crystal & symmetry & case & theory & result \\
\hline
Hg5S2Se2Te & Imm2 & under +4.5% shear between [010] and [100] & PET-OMat-S (machine-learned potential) & strain energy 1.579 meV/atom; shear component of the stress tensor 0.359 GPa \\
SrCa3Zn2N4 & Amm2 & under biaxial strain of +0.75% in the (001) plane & SevenNet-0 (machine-learned potential) & strain energy 0.737 meV/atom; avg. in-plane stress (+ = tension) 0.904 GPa \\
PdNi3Ge4 & Pm & -0.75% uniaxial strain along [001] & SevenNet-0 (machine-learned potential) & strain energy 0.142 meV/atom; uniaxial stress σ (positive in tension) -0.418 GPa \\
InAlPAs & R3m & under biaxial strain of -1% in the (0001) plane & PET-OMAD-S+D3(BJ) (machine-learned potential) & strain energy 1.911 meV/atom; avg. in-plane stress (+ = tension) -1.380 GPa \\
ZnBi2SnO6 & R3 & uniaxially strained by +1.5% along [11-20] & DFT (PBEsol) & strain energy 0.683 meV/atom; uniaxial stress σ (positive in tension) 1.233 GPa \\
ZrHfCN & Cm & under biaxial strain of +1% in the (010) plane & CHGNet 0.3.0 (machine-learned potential) & strain energy 2.410 meV/atom; avg. in-plane stress (+ = tension) 3.030 GPa \\
WS2 (tungsten disulphide) & - & 2D slab, uniaxially strained in-plane by -0.75%, normal to a shortest lattice vector & DFT (PBE) & strain energy 0.793 meV/atom; uniaxial stress (tension positive) -1.048 N/m \\
SrZrSi2 & Amm2 & under biaxial strain of +1% in the (001) plane & PET-OMat-S (machine-learned potential) & strain energy 2.019 meV/atom; avg. in-plane stress (+ = tension) 1.356 GPa \\
Ga3V3N8 & Pm & uniaxially strained by -1.5% along [001] & DFT (PBEsol) & strain energy 0.778 meV/atom; uniaxial stress σ (positive in tension) -1.153 GPa \\
TiO2 (titania) & Fd-3m & under biaxial strain of +2.4% in the (001) plane & PBE+U & strain energy 4.966 meV/atom; avg. in-plane stress (+ = tension) 1.308 GPa \\
wurtzite gallium(III) arsenide & - & uniaxial [1-100] strain of -2.4%, laterally clamped & SevenNet-0 (machine-learned potential) & strain energy 4.099 meV/atom; uniaxial stress σ (positive in tension) -2.324 GPa \\
Pd (palladium) & - & under biaxial strain of +2% in the (001) plane & PET-OMAD-S (machine-learned potential) & strain energy 2.453 meV/atom; avg. in-plane stress (+ = tension) 1.344 GPa \\
scheelite-type hafnium germanate & - & uniaxially strained by +0.75% along [110] & DFT (r2SCAN) & strain energy 0.547 meV/atom; uniaxial stress σ (positive in tension) 2.274 GPa \\
TiBr3 & - & sheet, -0.75% uniaxial strain along a shortest lattice vector & PET-OMat-S (machine-learned potential) & strain energy 0.127 meV/atom; uniaxial stress (tension positive) -0.125 N/m \\
LaZn2Pt3 & Cmmm & uniaxial [010] strain of +1.6%, laterally clamped & DFT (PBEsol) & strain energy 2.544 meV/atom; uniaxial stress σ (positive in tension) 2.960 GPa \\
Cd4ZnTe5 & Imm2 & -2% biaxial strain in the (001) plane & PET-OMAD-S (machine-learned potential) & strain energy 3.670 meV/atom; avg. in-plane stress (+ = tension) -0.891 GPa \\